DFT results

Ti2Pd3 (Cmcm), (100) surface, 14.1 Å film; vdW-DF2; density of states N(E) averaged over approximately E_F ± 0.2 eV 1.262 states/eV per atom
Rh8Pd (I4/mmm); r2SCAN+rVV10; density of states N(E) averaged over approximately E_F ± 0.2 eV 1.413 states/eV per atom
ScTiNi(001) surface (Pnma, no. 62), d_slab = 11.0 Å; HISS; density of states N(E) averaged over approximately E_F ± 0.2 eV 0.535 states/eV per atom
Ti3PdNi2(101) surface (P4/mmm, no. 123), d_slab = 10.8 Å; PBEsol; density of states N(E) averaged over approximately E_F ± 0.2 eV 1.345 states/eV per atom
SrSn2Ge2 (P-3m1, no. 164); HSE12s+SOC; density of states N(E) averaged over approximately E_F ± 0.2 eV 0.227 states/eV per atom
ZrTiCu, (110) film, around 9 Å in thickness; HSE06; density of states N(E) averaged over approximately E_F ± 0.2 eV 1.040 states/eV per atom
HfTaSe (P4/nmm), sheet, 1 layer; HSE06+D3(BJ) (remark: doubtful); density of states N(E) averaged over approximately E_F ± 0.2 eV 0.493 states/eV per atom
Co5Ni(10-10) surface (P-62m, no. 189), d_slab = 14.8 Å; HSE06 (remark: doubtful: the run may have ended in a false, metastable or unconverged electronic or spin state); density of states N(E) averaged over approximately E_F ± 0.2 eV 0.222 states/eV per atom; spin polarisation near the Fermi level -7.68 %; highest spin moment of any atom 2.202 Bohr magnetons
Ir2RhCo3(11-20) surface (P3m1, no. 156), d_slab = 6.6 Å; vdW-DF-C09; density of states N(E) averaged over approximately E_F ± 0.2 eV 1.334 states/eV per atom; spin polarisation near the Fermi level -25.54 %; highest spin moment of any atom 1.846 Bohr magnetons
TiMo(100) surface (Pmmn, no. 59), d_slab = 8.9 Å; HSE06; density of states N(E) averaged over approximately E_F ± 0.2 eV 0.891 states/eV per atom
Ni3Fe (R-3m, no. 166); HSE06; density of states N(E) averaged over approximately E_F ± 0.2 eV 0.417 states/eV per atom; spin polarisation near the Fermi level -49.90 %; highest spin moment of any atom 3.130 Bohr magnetons [expt.: Ni3Fe (Cu3Au type (L1_2), Pm-3m): ordered moment = 2.97 μB (for Fe, 298 K, neutron diffraction and magnetization)]
Mn2Pt5Zn(100) surface (Pbam, no. 55), d_slab = 13.6 Å; SOGGA; density of states N(E) averaged over approximately E_F ± 0.2 eV 0.660 states/eV per atom; spin polarisation near the Fermi level 21.90 %; highest spin moment of any atom 4.049 Bohr magnetons
CaNi2Ga2(100) surface (I4/mmm, no. 139), d_slab = 8.1 Å; rMS-RPBEl; density of states N(E) averaged over approximately E_F ± 0.2 eV 0.564 states/eV per atom
CoCuSn2(10-10) surface (P-3m1, no. 164), d_slab = 3.4 Å; LDA; density of states N(E) averaged over approximately E_F ± 0.2 eV 1.368 states/eV per atom; spin polarisation near the Fermi level -59.57 %; highest spin moment of any atom 0.868 Bohr magnetons
W6Mo(100) surface (I4/mmm, no. 139), d_slab = 4.7 Å; PBEsol; density of states N(E) averaged over approximately E_F ± 0.2 eV 1.244 states/eV per atom
MgRuGa(110) surface (I4mm, no. 107), d_slab = 11.2 Å; MS1; density of states N(E) averaged over approximately E_F ± 0.2 eV 0.541 states/eV per atom
Ba2CuZn(110) surface (Amm2, no. 38), d_slab = 9.8 Å; r2SCAN; density of states N(E) averaged over approximately E_F ± 0.2 eV 0.947 states/eV per atom
Pt2NiGe4 (R-3m, no. 166); HSE06; density of states N(E) averaged over approximately E_F ± 0.2 eV 0.276 states/eV per atom
Zr3TaSe7Te (Cm, no. 8), sheet, 1 layer thick; rVV10; density of states N(E) averaged over approximately E_F ± 0.2 eV 0.392 states/eV per atom
NiFe (P4/nmm); r2SCAN; density of states N(E) averaged over approximately E_F ± 0.2 eV 0.790 states/eV per atom; average Fermi velocity 3.641 10⁵ m/s; spin polarisation near the Fermi level -65.60 %; highest spin moment of any atom 2.787 Bohr magnetons [expt.: Fe0.5Ni0.5 (alloy, Fm-3m): ordered moment = 2.6 μB (for Fe, neutron diffraction and magnetometry)]
GeSbTe3 (R3m), sheet, 1 layer; r2SCAN (remark: doubtful); density of states N(E) averaged over approximately E_F ± 0.2 eV 0.428 states/eV per atom
Mg2Pd3Sn2(11-20) surface (R3m, no. 160), d_slab = 6.7 Å; PBEsol; density of states N(E) averaged over approximately E_F ± 0.2 eV 0.471 states/eV per atom
Ag6Al, (101) film, parent-cubic {771} orientation, thickness of about 9 Å, with replacement of the outermost silver by copper; r2SCAN (remark: doubtful); density of states N(E) averaged over approximately E_F ± 0.2 eV 0.285 states/eV per atom
ScAuAg (I4mm, no. 107); r2SCAN; density of states N(E) averaged over approximately E_F ± 0.2 eV 0.348 states/eV per atom; average Fermi velocity 5.760 10⁵ m/s
MoIr5(110) surface (C2/m, no. 12), d_slab = 10.4 Å; PBEsol; density of states N(E) averaged over approximately E_F ± 0.2 eV 1.041 states/eV per atom
Nb5Ga3 (I4/mcm), (101) surface, 11.3 Å film; r2SCAN; density of states N(E) averaged over approximately E_F ± 0.2 eV 0.808 states/eV per atom
Hf2Ir(001) surface (I4/mmm, no. 139), d_slab = 20.8 Å; r2SCAN; density of states N(E) averaged over approximately E_F ± 0.2 eV 0.667 states/eV per atom
BaZn2Sb2 (P4/nmm, no. 129); LDA (remark: doubtful); density of states N(E) averaged over approximately E_F ± 0.2 eV 0.361 states/eV per atom
AgNiO2 (C2/m, no. 12); PBEsol; density of states N(E) averaged over approximately E_F ± 0.2 eV 0.369 states/eV per atom
MgHf3N (Cmcm); HSE06; density of states N(E) averaged over approximately E_F ± 0.2 eV 0.432 states/eV per atom
Zr3PtCu2Al3 (P-62m, no. 189); GAM; density of states N(E) averaged over approximately E_F ± 0.2 eV 0.545 states/eV per atom
TiWP2 (P-3m1, no. 164); optB86b-vdW; density of states N(E) averaged over approximately E_F ± 0.2 eV 0.449 states/eV per atom; average Fermi velocity 3.247 10⁵ m/s